Compound; Space group; Case; Functional; Remark; Result; experiment
Zr3TiC4; Pm-3m; on the lattice of HfZr3C4; PBEsol; doubtful; DOS within ~0.2 eV of E_F 0.146 states/eV per atom; -
BaTi2Sb2S; P4/mmm; -; PBEsol; -; "DOS within ~0.2 eV of E_F 0.909 states/eV per atom; spin polarization around the Fermi energy 25.21 %; largest on-site spin moment 0.612 μ_B"; -
Na2CuBiF6; P4/mmm; -; PBE; -; DOS within ~0.2 eV of E_F 0.129 states/eV per atom; -
Zr4WC5; R-3m; +3% uniaxial strain along [0001], other dimensions held; PBEsol; -; "DOS within ~0.2 eV of E_F 0.231 states/eV per atom; E_strained − E_unstrained 15.51 meV atom⁻¹; σ_uniaxial (tensile > 0) 13.71 GPa"; -
LiNi3Cu3Sn; Amm2; -2.4% biaxial strain in the (100) plane; PBEsol; -; "DOS within ~0.2 eV of E_F 0.457 states/eV per atom; E_strained − E_unstrained 13.38 meV atom⁻¹; average in-plane stress (tensile positive) -7.765 GPa"; -
SrTaP2Cl; Ima2; +3.6% biaxial strain in the (001) plane; PBEsol; doubtful; DOS within ~0.2 eV of E_F 0.082 states/eV per atom; -
HfZr; P-6m2; +3% biaxial strain in the (0001) plane; PBE; -; "DOS within ~0.2 eV of E_F 0.888 states/eV per atom; average Fermi velocity 3.300 10⁵ m/s; E_strained − E_unstrained 22.30 meV atom⁻¹; average in-plane stress (tensile positive) 4.941 GPa"; -
CdSnO2Se; P4/mmm; -; PBE; -; DOS within ~0.2 eV of E_F 0.205 states/eV per atom; -
B2 CoAl; Pm-3m; -; PBE; -; "DOS within ~0.2 eV of E_F 0.425 states/eV per atom; average Fermi velocity 2.817 10⁵ m/s; Voigt–Reuss–Hill shear modulus 109.6 GPa; VRH Young's modulus 273.3 GPa; single-crystal elastic constant C11 279.9 GPa; single-crystal elastic constant C12 129.7 GPa"; Young's modulus = 300 GPa
HfZrSe2Te2; Pm; -1% uniaxial strain along [010]; LDA; -; DOS within ~0.2 eV of E_F 0.220 states/eV per atom; -
SnMoSe4; -; two-dimensional (2D) nanosheet; PBEsol; -; DOS within ~0.2 eV of E_F 0.357 states/eV per atom; -
NaSr2OsS6; Fm-3m; -; PBEsol; -; DOS within ~0.2 eV of E_F 0.882 states/eV per atom; -
In2GaNAs2; P3m1; -; PBEsol; -; DOS within ~0.2 eV of E_F 0.108 states/eV per atom; -
NbMo2; P-3m1; +3% shear strain between [1-100] and [0001]; PBE; -; "DOS within ~0.2 eV of E_F 0.559 states/eV per atom; E_strained − E_unstrained 5.168 meV atom⁻¹; tangential stress 3.380 GPa"; -
ZrTaSi2; Pmm2; on the lattice of TiTaSi2; PBE; -; DOS within ~0.2 eV of E_F 0.506 states/eV per atom; -
Mo2Ti2CN3; R3m; -; rVV10; -; DOS within ~0.2 eV of E_F 0.511 states/eV per atom; -
MnCoPt4Al2; R-3m; at 10 GPa; PBEsol; -; "DOS within ~0.2 eV of E_F 0.862 states/eV per atom; spin polarization around the Fermi energy -52.37 %; largest on-site spin moment 3.602 μ_B"; -
ReSSe; R3m; -; r2SCAN+rVV10; -; "DOS within ~0.2 eV of E_F 0.682 states/eV per atom; average Fermi velocity 3.569 10⁵ m/s"; -
Li3Pb; Fm-3m; on the lattice of Li3Ge; revPBE+D3(BJ); -; "DOS within ~0.2 eV of E_F 0.233 states/eV per atom; average Fermi velocity 10.23 10⁵ m/s; Voigt–Reuss–Hill shear modulus 35.60 GPa; VRH Young's modulus 91.77 GPa; single-crystal elastic constant C11 96.79 GPa; single-crystal elastic constant C12 60.30 GPa"; -
LuCd3; Fm-3m; at 3 GPa; PBEsol; -; "DOS within ~0.2 eV of E_F 0.316 states/eV per atom; average Fermi velocity 8.704 10⁵ m/s"; -
Ta2WRu; P4/mmm; -1.5% uniaxial strain along [110]; LDA; -; DOS within ~0.2 eV of E_F 0.440 states/eV per atom; -
Co2ZrSi6; P-3m1; -2% biaxial strain in the (11-20) plane; PBEsol; -; "DOS within ~0.2 eV of E_F 0.317 states/eV per atom; E_strained − E_unstrained 10.38 meV atom⁻¹; average in-plane stress (tensile positive) -5.812 GPa"; -
VC; P-6m2; +1% biaxial strain in the (0001) plane; PBEsol; -; "DOS within ~0.2 eV of E_F 0.863 states/eV per atom; average Fermi velocity 2.553 10⁵ m/s; spin polarization around the Fermi energy -8.74 %; largest on-site spin moment 0.501 μ_B; E_strained − E_unstrained 2.830 meV atom⁻¹; average in-plane stress (tensile positive) 5.300 GPa"; -
Zr2MoN3; P-3m1; -0.8% uniaxial strain along [0001]; PBEsol; -; "DOS within ~0.2 eV of E_F 0.505 states/eV per atom; E_strained − E_unstrained 0.521 meV atom⁻¹; σ_uniaxial (tensile > 0) -1.963 GPa"; -
SnTe; Fm-3m; on the lattice of GeTe; PBE; doubtful; DOS within ~0.2 eV of E_F 0.074 states/eV per atom; -
simple cubic Bi; Pm-3m; -; WC; -; "DOS within ~0.2 eV of E_F 0.567 states/eV per atom; average Fermi velocity 16.52 10⁵ m/s"; -
TiNbCo4; F-43m; -; revPBE; -; DOS within ~0.2 eV of E_F 1.502 states/eV per atom; -
ordered CoGa0.5Al0.5; P4/mmm; +1.6% biaxial strain in the (100) plane, other dimensions held; PBE; -; "DOS within ~0.2 eV of E_F 0.565 states/eV per atom; average Fermi velocity 2.480 10⁵ m/s; E_strained − E_unstrained 6.792 meV atom⁻¹; average in-plane stress (tensile positive) 5.826 GPa"; -
AuScZn2; Fm-3m; -; vdW-DF-cx; -; "DOS within ~0.2 eV of E_F 0.311 states/eV per atom; average Fermi velocity 6.563 10⁵ m/s; Voigt–Reuss–Hill shear modulus 43.35 GPa; VRH Young's modulus 115.4 GPa; single-crystal elastic constant C11 136.7 GPa; single-crystal elastic constant C12 102.5 GPa"; -
SnCd2Te3; I4/mmm; on the lattice of SnGe2Te3; PBE; -; DOS within ~0.2 eV of E_F 0.276 states/eV per atom; -
ScTaPd6; P4/mmm; +1.5% uniaxial strain along [110]; PBEsol; doubtful; DOS within ~0.2 eV of E_F 0.245 states/eV per atom; -
D023 HfAl3; I4/mmm; -1% uniaxial strain along [001]; LDA; -; DOS within ~0.2 eV of E_F 0.287 states/eV per atom; -